Calculated properties

According to r²SCAN+rVV10, a Br atom (bonded to Ti; one of 4 alike) of intact adsorbed TiBr4 on Si(100)-(2×1), with one OH and one H on each dimer, and every OH on the same side of the row (coverage 0.85 per nm²) (remark: the surface is metastable, as it has a lower form) has a Br–Ti bond length of 2.38 Å and a height above the topmost non-hydrogen atom of the adsorbate-free surface of 2.7 Å.